Computed values

We ran HSE06 on r²SCAN geometries on a Zn atom (bonded to 4 O at 1.89 to 2.22 Å) in amorphous InGaZnO4 with a low mass density of 5.24 g cm⁻³ (undefected host, quenched structure no. 3) (remark: such values missed their lab check; a learned potential made the glass) and found that its ⁶⁷Zn quadrupolar coupling constant C_Q is 37.1 MHz.